Simulation summary

At the DFT (PBEsol) level, NiCoZrHf [Amm2, no. 38] shows an enthalpy of formation of -0.45 eV/atom.
At the hybrid DFT (HSE06) level, NiLaCa2Ba [P4/mmm, no. 123] (remark: doubtful: it includes the strain energy of another functional's geometry) shows an enthalpy of formation of -0.08 eV/atom.
According to r²SCAN+SOC, PbHgAg2Te4 [I-42m, no. 121] has an enthalpy of formation of -0.14 eV/atom.
At the PBEsol+D3 level, HgSb2Se2Cl2 [C2/m, no. 12] (remark: doubtful: it includes the strain energy of another functional's geometry) shows an enthalpy of formation of -0.44 eV/atom.
At the DFT (PBEsol) level, Cd2BaO3 [Immm, no. 71] shows an enthalpy of formation of -1.56 eV/atom.
At the optB86b-vdW level, Ga2InAsNSb [P1, no. 1] (remark: doubtful: it includes the strain energy of another functional's geometry) shows an enthalpy of formation of -0.10 eV/atom.
According to DFT (r2SCAN), SnZrO4 [I-4m2, no. 119] has an enthalpy of formation of -2.72 eV/atom.
According to DFT (LDA), LiNbO3-type MgSiO3 has an enthalpy of formation of -3.06 eV/atom. Experiment gives MgSiO3 (enstatite, Pbca) a formation enthalpy of -1548.9 kJ/mol (298 K).
According to TM, IrTi2Si3 [P4/mmm, no. 123] has an enthalpy of formation of -0.63 eV/atom.
According to r²SCAN+D3(BJ)-ATM, Cd2Ca3P4 [C2/m, no. 12] has an enthalpy of formation of -0.94 eV/atom.
At the PET-OMAD-S (machine-learned potential) level, SnMg4Se2Te3 [R3m, no. 160] shows an enthalpy of formation of -0.85 eV/atom.
According to vdW-DF3-opt1, Ge2TiCl8 [C2/m, no. 12] (remark: doubtful: it includes the strain energy of another functional's geometry) has an enthalpy of formation of -1.32 eV/atom.
At the r²SCAN+SOC level, NbSiBi [P4/nmm, no. 129] shows an enthalpy of formation of -0.20 eV/atom.
According to DFT (PBEsol), Zr3SiO [Cmcm, no. 63] has an enthalpy of formation of -1.62 eV/atom.
At the SCAN+rVV10 level, Au3Pt [P4/mmm, no. 123] (remark: doubtful: it includes the strain energy of another functional's geometry) shows an enthalpy of formation of 0.05 eV/atom.
According to PET-MAD-S 1.6 (machine-learned potential), In4SiGe3P4 [Cm, no. 8] has an enthalpy of formation of -0.20 eV/atom.
At the OFR2 level, Rh3V2Nb [P4/mmm, no. 123] (remark: doubtful: it includes the strain energy of another functional's geometry) shows an enthalpy of formation of -0.39 eV/atom.
At the hybrid DFT (HSE06) level, AuNi [Pm-3m] shows an enthalpy of formation of 0.22 eV/atom.
At the rVV10 level, In2Se2S [Cm, no. 8] shows an enthalpy of formation of -0.53 eV/atom.
According to r²SCAN+D3(BJ), SbAsSe3 [C2/m, no. 12] has an enthalpy of formation of -0.17 eV/atom.
At the hybrid DFT (HSE06) level, CdCu2SiSTe2Se [Cm, no. 8] shows an enthalpy of formation of -0.42 eV/atom.
At the PET-MAD-S 1.6+D3(BJ) (machine-learned potential) level, NaSnAlF6 [P1] (remark: doubtful: it relaxed to a cell whose proportions differ from the given one's by over 8%) shows an enthalpy of formation of -3.19 eV/atom.
According to DFT (PBEsol), ZnCuBa4 [P4/mmm, no. 123] has an enthalpy of formation of -0.03 eV/atom.
At the DFT (PBEsol) level, ZrTi7C2N2 [Imm2] shows an enthalpy of formation of -1.06 eV/atom.
According to PET-OMat-S (machine-learned potential), Al4InAs4Sb [R3m, no. 160] has an enthalpy of formation of -0.34 eV/atom.
According to SevenNet-l3i5 (machine-learned potential), Li2RbCsTe2 [P4mm, no. 99] has an enthalpy of formation of -1.07 eV/atom.
At the AM05 level, CuMnCr10 [C2/m, no. 12] (remark: doubtful: it includes the strain energy of another functional's geometry) shows an enthalpy of formation of 0.37 eV/atom.
At the DFT (r2SCAN) level, Al5NbTaTi [P4/mmm, no. 123] shows an enthalpy of formation of -0.39 eV/atom.
According to MS2, InAu [P63/mmc, no. 194] (remark: doubtful: it includes the strain energy of another functional's geometry) has an enthalpy of formation of -0.25 eV/atom. In the lab, InAu (phase not stated) shows a formation enthalpy of -10.8 kcal/mol, or -0.234 eV/atom (298.15 K).
At the DFT (LDA) level, IrPdGeSi [P4mm, no. 99] shows an enthalpy of formation of -0.30 eV/atom.
According to DFT (r2SCAN), InCuNi2 [P4/mmm, no. 123] has an enthalpy of formation of -0.05 eV/atom.
At the RPA@r²SCAN level, SnZrBa2O6 [Fm-3m, no. 225] shows an enthalpy of formation of -3.09 eV/atom.